DFT results

compound  symmetry  method  formation enthalpy [eV/atom]  experiment
Ti₂IrGa  Fm-3m, cubic  PBE  -0.53  -
CaYGa₂Si₂  P-6m2, hexagonal  r²SCAN  -0.60  -
Na₂TiO₃  C2/c, monoclinic  r²SCAN  -2.60  Na2TiO3 (phase not stated): formation enthalpy = -380 kcal/mol (298 K)
Li₃Au₂I₅  C222₁, orthorhombic  r²SCAN  -0.85  -